Formula  Symmetry  Functional  Magnetic moment [μB/atom]
hexagonal LaTh6Au3  P63mc, No. 186  r2SCAN  0.00
hexagonal Sc3Ni2Si4  P-62m, No. 189  PBE  0.00
beta-manganese dioxide  -  r2SCANh  0.00
CsRbSe  Pnma  r2SCAN+rVV10  0.00
Sr4CoO5  P21/m  r2SCAN+U  0.00
Eu4As2O  I4/mmm  r2SCAN+rVV10  4.00
rhombohedral Pb6Cu2Sn2Se9  R-3m, No. 166  r2SCAN  0.00
θ-tantalum nitride  -  r2SCAN  0.00